Computed values

Compound, Symmetry, Case, Method, Result, measured
GaOsZr, P-62m, -, GGA-PBEsol, "lowest optical phonon frequency at Γ (imaginary shown as negative) 110.3 cm⁻¹; phonon-limited in-plane resistivity ρ_ab at 300 K 94.31 μΩ cm; ρ_c (phonon-limited, 300 K) 49.53 μΩ cm; electron-phonon mass enhancement parameter λ 0.282; electronic MFP λ_e (T = 300 K) 5.826 nm", -
B4Ta, P6_3/mmc, -, HISS+SOC, lowest optical phonon frequency at Γ (imaginary shown as negative) 107.9 cm⁻¹, -
As2BaO11V2, R-3m, -, GGA-PBEsol, lowest optical phonon frequency at Γ (imaginary shown as negative) -498.4 cm⁻¹, -
HgMgSe2, Pmn2_1, -, PET-OMAD-S (machine-learned potential), lowest optical phonon frequency at Γ (imaginary shown as negative) 15.39 cm⁻¹, -
V8Ir, I4/mmm, -, SevenNet-l3i5 (machine-learned potential), lowest optical phonon frequency at Γ (imaginary shown as negative) 82.70 cm⁻¹, -
HfS4Sr2, Pbam, -, GGA-PBEsol, lowest optical phonon frequency at Γ (imaginary shown as negative) 20.90 cm⁻¹, -
rhombohedral Bi2Te3, -, "under uniaxial strain of -3.6% in the [1-100] direction, other dimensions fixed", r²SCAN+D3(BJ), lowest optical phonon frequency at Γ (imaginary shown as negative) 38.82 cm⁻¹, -
AlPtV, F-43m, -, r²SCAN, lowest optical phonon frequency at Γ (imaginary shown as negative) 229.9 cm⁻¹, -
tetragonal HfO2, -, -3% (110) biaxial strain, GGA-PBEsol, lowest optical phonon frequency at Γ (imaginary shown as negative) 108.6 cm⁻¹; direction-averaged lattice contribution to the thermal conductivity at 300 K 8.840 W m-1 K-1; κ_lat ⊥ c at 300 K 9.422 W m-1 K-1; c-axis phonon thermal conductivity κ_ph at T = 300 K 7.675 W m-1 K-1; orientation-averaged phonon thermal conductivity at 300 K for isotopically pure material 8.853 W m-1 K-1, "unstrained HfO2 (monoclinic, P21/c): thermal conductivity 1.14 W/(m K); unstrained HfO2 (phase not stated): thermal conductivity 1.14 W/(m K) (298 to 698 K), thermal conductivity 1.7 W/(m K) (298 K, typical insulator ceramic, specific gravity 9.0)"
MgSn5, P-62m, -, HSE06, lowest optical phonon frequency at Γ (imaginary shown as negative) 13.30 cm⁻¹, -
orthorhombic PtSi, Pnma, uniaxial strain ∥ [001]: +1%, GGA-PBEsol, lowest optical phonon frequency at Γ (imaginary shown as negative) 12.90 cm⁻¹, -
In3AsS3, Cm, +1.5% uniaxial strain along [001], GGA-PBEsol, lowest optical phonon frequency at Γ (imaginary shown as negative) 27.03 cm⁻¹, -